IrBaO3 (space group C2/c), (110) surface plane
functional: r2SCAN
adsorption energy of the undissociated H2 molecule with the r²SCAN meta-GGA: -0.07 eV

Mg5CuO6 (space group C2/m), (10-1) surface plane
functional: r2SCAN
adsorption energy of the undissociated H2 molecule with the r²SCAN meta-GGA: -0.07 eV

KSbO3-type Ir3Bi3O11, (100) surface plane
functional: r2SCAN
adsorption energy of the undissociated H2 molecule with the r²SCAN meta-GGA: -0.79 eV

ZnCaSi (space group P-6m2), (10-11) surface plane
functional: r2SCAN
adsorption energy of the undissociated H2 molecule with the r²SCAN meta-GGA: -0.09 eV

Bi2Tl2La5 (space group Cmce), (100) surface plane
functional: r2SCAN
adsorption energy of the undissociated H2 molecule with the r²SCAN meta-GGA: -0.15 eV

AlTa3C (space group Cmcm), (130) surface plane
functional: r2SCAN
adsorption energy of the undissociated H2 molecule with the r²SCAN meta-GGA: -0.68 eV

NbCaO4 (space group P2_1/c), (10-2) surface plane
functional: r2SCAN
adsorption energy of the undissociated H2 molecule with the r²SCAN meta-GGA: -0.12 eV

Al2YSi2 (space group P-3m1), (10-11) surface plane
functional: r2SCAN
adsorption energy of the undissociated H2 molecule with the r²SCAN meta-GGA: -0.17 eV

Nb3ScO9 (space group P2_1/m), (10-1) surface plane
functional: r2SCAN
adsorption energy of the undissociated H2 molecule with the r²SCAN meta-GGA: -0.17 eV

Ti2Sr2O5 (space group P4/mmm), (001) surface plane
functional: r2SCAN
adsorption energy of the undissociated H2 molecule with the r²SCAN meta-GGA: -0.09 eV

HfGe2 (space group Cmcm), (021) surface
functional: r2SCAN
adsorption energy of the undissociated H2 molecule with the r²SCAN meta-GGA: -0.09 eV

ScCu3O6 (space group Cmmm), (021) surface plane
functional: r2SCAN
adsorption energy of the undissociated H2 molecule with the r²SCAN meta-GGA: -0.10 eV

Nd3ZnN (space group Pm-3m), (100) surface
functional: r2SCAN
adsorption energy of the undissociated H2 molecule with the r²SCAN meta-GGA: -0.23 eV

Nb5TiC4 (space group C2/m), (100) surface plane
functional: r2SCAN
adsorption energy of the undissociated H2 molecule with the r²SCAN meta-GGA: -0.21 eV

PrCuAs2 (space group P4/nmm), (102) surface
functional: r2SCAN
adsorption energy of the undissociated H2 molecule with the r²SCAN meta-GGA: -0.15 eV

Ti5N4 (space group I4/m), (001) surface plane
functional: r2SCAN
adsorption energy of the undissociated H2 molecule with the r²SCAN meta-GGA: -0.16 eV

GdCsSiS4 (space group P2_12_12_1), (010) surface plane
functional: r2SCAN
adsorption energy of the undissociated H2 molecule with the r²SCAN meta-GGA: -0.07 eV

Mo2V3O12 (space group Pbcn), (100) surface plane
functional: r2SCAN
adsorption energy of the undissociated H2 molecule with the r²SCAN meta-GGA: -0.07 eV

SnHfO4 (space group P2/c), (010) surface plane
functional: r2SCAN
adsorption energy of the undissociated H2 molecule with the r²SCAN meta-GGA: -0.10 eV

TaCr3Cu2S8 (space group R-3m), (01-12) surface plane
functional: r2SCAN
adsorption energy of the undissociated H2 molecule with the r²SCAN meta-GGA: -0.15 eV

Gd4As3 (space group I-43d), (211) surface plane
functional: r2SCAN
adsorption energy of the undissociated H2 molecule with the r²SCAN meta-GGA: -0.18 eV

MnNa4O4 (space group P-1), (011) surface plane
functional: r2SCAN
adsorption energy of the undissociated H2 molecule with the r²SCAN meta-GGA: -0.13 eV

PdY3Ge3 (space group C2/m), (20-1) surface plane
functional: r2SCAN
adsorption energy of the undissociated H2 molecule with the r²SCAN meta-GGA: -0.21 eV

Sc4SeS2 (space group R-3m), (10-17) surface plane
functional: r2SCAN
adsorption energy of the undissociated H2 molecule with the r²SCAN meta-GGA: -0.17 eV

K2N3Br (space group R-3m), (10-14) surface plane
functional: r2SCAN
adsorption energy of the undissociated H2 molecule with the r²SCAN meta-GGA: -0.06 eV

Sc4SiTe3 (space group P2/c), (10-1) surface
functional: r2SCAN
adsorption energy of the undissociated H2 molecule with the r²SCAN meta-GGA: -0.21 eV

BeZnSi2As4 (space group I-4), (100) surface
functional: r2SCAN
adsorption energy of the undissociated H2 molecule with the r²SCAN meta-GGA: -0.06 eV

TaNb2C2 (space group R-3m), (01-15) surface
functional: r2SCAN
adsorption energy of the undissociated H2 molecule with the r²SCAN meta-GGA: -0.29 eV

Cr4K2O13 (space group Pc), (010) surface plane
functional: r2SCAN
adsorption energy of the undissociated H2 molecule with the r²SCAN meta-GGA: -0.06 eV

Sc5ZrN6 (space group C2/m), (131) surface
functional: r2SCAN
adsorption energy of the undissociated H2 molecule with the r²SCAN meta-GGA: -0.09 eV

In8Ag4Sr (space group I4/mmm), (100) surface plane
functional: r2SCAN
adsorption energy of the undissociated H2 molecule with the r²SCAN meta-GGA: -0.10 eV

In2Co2Dy3 (space group Cmmm), (010) surface plane
functional: r2SCAN
adsorption energy of the undissociated H2 molecule with the r²SCAN meta-GGA: -0.10 eV